Calculated properties

- NbCs3O2S2 (Imm2): r²SCAN volume 35.2 Å³ per atom
- Cd5Zn3K2P2As4 (Fmm2): HSE volume 24.5 Å³ per atom